Calculated properties

Within Boltzmann equation in r2SCAN+rVV10, with Be's mass set to 3, AlBBe (F-43m) (temperature: 300, grain: 20, mass of: Be, mass: 3.0) (remark: without scattering by electrons) is found to have a b-axis lattice thermal conductivity at 300 K (BTE, r2SCAN) with the atomic mass of one element changed of 46.00 W/mK, a lattice thermal conductivity along the c axis at 300 K (BTE, r2SCAN, one element's mass modified) of 46.00 W/mK and an average lattice thermal conductivity at 300 K for a grain size of 20 nm (BTE, r2SCAN, atomic mass of one element modified) of 9.52 W/mK.
Cl2NiSe2W (P3m1) (temperature: 300, mass of: Ni, mass: 140.0) was studied in Boltzmann equation in r2SCAN+rVV10, with Ni's mass set to 140 (remark: without scattering by spins), where its b-axis lattice thermal conductivity at 300 K (BTE, r2SCAN) with the atomic mass of one element changed equals 28.15 W/mK and its lattice thermal conductivity along the c axis at 300 K (BTE, r2SCAN, one element's mass modified) equals 0.63 W/mK.